Simulation summary

Crystal  System  Theory  Remark  Core-level In 3d binding-energy shift (relative to its element's mean in the defect-free film) [eV]
a-InGaZnO₄ (cooling rate 3 K/ps)  In atom (with a share of the trapped electrons; neighbours O at 2.22, 2.28, 2.29 and 2.44 Å; nearest metal Zn at 2.57 Å; 2.66 Å from the defect) at interstitial H (charge -1; as a hydroxyl; nearest metals Ga at 2.4 Å, In at 2.4 Å, Zn at 2.4 Å, In at 2.7 Å and Ga at 3.4 Å)  LAK ΔSCF on r²SCAN geometries  not checked against measurements; a learned potential made the glass; metals trap two of the electrons, and in HSE06 such forms are almost never as stable as charge +1; includes a lasting rearrangement of the glass; without the cell's charged background, about 0.2 eV higher per unit of positive charge  -0.14